First-principles data

r²SCAN+SOC gives Ta3TiC2Sn2 (P3m1) a density of states within about 0.4 eV of the Fermi level of 0.463 states/eV per atom.
r2SCAN predicts that bismuth incorporated on the antimony sublattice (Bi_Sb) (site 3 of 3) in monoclinic Al8As3P2Sb3 (No. 8) (substitution level 1/6) has a theoretical widest gap near the Fermi level of 1.036 eV and a theoretical gap between filled and empty levels of 1.036 eV.
SevenNet-l3i5 (machine-learned potential) gives niobium incorporated on the molybdenum sublattice (Nb_Mo) in hexagonal Co12Mo2TaW (No. 187) (substitution level 1/6) a substitution energy of -0.21 eV.
SevenNet-l3i5 (machine-learned potential) gives a neutral gallium vacancy (V_Ga) (next to 2 Ga and 6 Mn) in hexagonal Ga5Mn6 (No. 194) (44-site supercell, μ_Ga at the Ga-rich limit) a formation energy of 0.60 eV.
rev-vdW-DF2 gives Bi substituting for Sn in 2H-SnS2 (P-3m1) (1 in 9) (remark: doubtful) a net spin moment of the cell of 0.480 μB and a largest spin moment on one atom of 0.048 μB.
PET-OMAD-S (machine-learned potential) predicts that tetragonal AlMo2W (No. 131) has a shear modulus (Hill average) of 133.4 GPa, a Young's modulus (Hill average) of 336.6 GPa, an elastic constant C11 of 464.2 GPa, an elastic constant C12 of 121.0 GPa, an elastic constant C13 of 116.8 GPa and an elastic constant C33 of 479.0 GPa.
rev-vdW-DF2 predicts that the (100) face of tetragonal AuSi2SrZn (No. 119) (d_slab = 6.4 Å) has a density of states within about 0.2 eV of the Fermi level of 0.408 states/eV per atom.
SCAN+rVV10 gives a neutral Al vacancy in Sc2IrAl (P4/mmm) (32-atom cell) a density of states within about 0.4 eV of the Fermi level of 0.494 states/eV per atom.
r²SCAN+D3(BJ)-ATM predicts that tungsten incorporated on the niobium sublattice (W_Nb) in rhombohedral Nb3O6Zr (No. 148) (substitution level 1/12) has a theoretical widest gap near the Fermi level of 0.891 eV and a theoretical gap between filled and empty levels of 0.244 eV.
WC gives Co19PdB8P4 (C2/m) a density of states within about 0.4 eV of the Fermi level of 1.010 states/eV per atom, a spin polarisation near the Fermi level of -21.11 % and a largest spin moment on one atom of 0.597 μB.
SOGGA gives the (10-10) face of hexagonal Ag2CaIn (No. 194) (d_slab = 8.2 Å) (remark: doubtful: it includes the strain energy of another functional's geometry) a surface energy of 1.08 J/m2.
BEEF-vdW predicts that the (100) face of tetragonal Ir2SnU2 (No. 127) (d_slab = 3.8 Å) has a density of states within about 0.2 eV of the Fermi level of 1.665 states/eV per atom, a spin polarisation near the Fermi level of 54.67 % and a largest spin moment on one atom of 2.130 μB.